First-principles data

- dissociative ionization of gaseous IrOBr into IrBr + O⁺ + 2 e⁻ by electron impact: r2SCAN-D4//ωB97X-D3(BJ) (remark: not checked against measurements) 0 K thermochemical limit for the reaction 19.16 eV
- gas-phase ion-pair formation e⁻ + Ir(Me-amd)(cod) → Ir(cod)⁺ + Me-amd⁻ + e⁻, Me-amd: N,N'-dimethylacetamidinato, cod: 1,5-cyclooctadiene: PBE0-D3(BJ)//ωB97X-D3(BJ) (remark: not checked against measurements) 0 K thermochemical limit for the reaction 8.95 eV
- dissociative attachment (e + RuH → Ru + H⁻, gas phase): ωB97M-V//ωB97X-D3(BJ) (remark: not checked against measurements; an atom's spin-orbit lowering may be too small) 0 K thermochemical limit for the reaction 1.97 eV
- the gas-phase dissociative ionization e⁻ + BCl(OiPr) → B(OiPr) + Cl⁺ + 2 e⁻: CCSD(T)//ωB97X-D3(BJ) (remark: not checked against measurements) 0 K thermochemical limit for the reaction 15.95 eV
- reaction SnF$_4$(PH$_3$)(g) + e⁻ → SnF$_4$⁻(g) + PH$_3$⁺(g) + e⁻: ωB97M-V//ωB97X-D3(BJ) (remark: not checked against measurements) 0 K thermochemical limit for the reaction 7.90 eV
- gas-phase ion-pair formation e⁻ + Rh(C5Me5)(C2H4) → Rh(C5Me5)⁻ + C2H4⁺ + e⁻: PBE0-D3(BJ)//ωB97X-D3(BJ) (remark: not checked against measurements) 0 K thermochemical limit for the reaction 11.71 eV
- gas-phase dissociative electron attachment e⁻ + SeH(OtBu) → Se(OtBu) + H⁻: PBE0-D3(BJ)//ωB97X-D3(BJ) (remark: not checked against measurements) 0 K thermochemical limit for the reaction 2.26 eV
- gas-phase dissociative ionization e⁻ + Mo(CO)2(CNMe) → Mo(CO)(CNMe)⁺ + CO + 2 e⁻, CNMe: methyl isocyanide: B2GP-PLYP-D3(BJ)//ωB97X-D3(BJ) (remark: not checked against measurements) 0 K thermochemical limit for the reaction 8.64 eV
- reaction Rh(SiH$_3$)(CO)$_2$(g) + e⁻ → Rh(SiH$_3$)(CO)⁻(g) + CO⁺(g) + e⁻: B2GP-PLYP-D3(BJ)//ωB97X-D3(BJ) (remark: not checked against measurements) 0 K thermochemical limit for the reaction 14.35 eV
- gas-phase DEA reaction TaCl(OH) + e⁻ → Ta(OH) + Cl⁻: r2SCAN-D4//ωB97X-D3(BJ) (remark: not checked against measurements; a ground state's spin is unsure) 0 K thermochemical limit for the reaction 1.98 eV
- Sc(OH)⁻ + OH channel of dissociative attachment to Sc(OH)$_2$ in the gas phase: PBE0-D3(BJ)//ωB97X-D3(BJ) (remark: not checked against measurements) 0 K thermochemical limit for the reaction 4.56 eV
- gas-phase dissociative electron attachment e⁻ + ZnMe(OMe) → ZnMe + OCH3⁻: ωB97M-V//ωB97X-D3(BJ) (remark: not checked against measurements) 0 K thermochemical limit for the reaction 2.21 eV
- gas-phase dissociative ionization e⁻ + Rh(acac)(C2H4)2 → Rh(C2H4)2⁺ + acac + 2 e⁻, acac: acetylacetonato: ωB97M-V//ωB97X-D3(BJ) (remark: not checked against measurements; a ground state's spin is unsure) 0 K thermochemical limit for the reaction 10.58 eV
- dissociative electron ionisation of an isolated Ge(OH)$_4$ molecule into Ge(OH)$_3$⁺, neutral OH and 2 outgoing electrons: CCSD(T)//ωB97X-D3(BJ) (remark: not checked against measurements) 0 K thermochemical limit for the reaction 12.23 eV
- electron-impact ion-pair formation from gas-phase SnH$_2$Br$_2$ giving SnHBr$_2$⁺ and H⁻: r2SCAN-D4//ωB97X-D3(BJ) (remark: not checked against measurements) 0 K thermochemical limit for the reaction 10.20 eV
- electron-induced heterolytic cleavage MnO$_2$Cl → MnOCl⁺ + O⁻ with isomerization of the cation in the gas phase: ωB97M-V//ωB97X-D3(BJ) (remark: not checked against measurements; unsure, as CCSD(T) disagrees; a ground state's spin is unsure) 0 K thermochemical limit for the reaction 11.53 eV